First-principles data

compound	space group	method	formation enthalpy [eV per atom]
CuPu3S6	Cmc21	r²SCAN	-1.69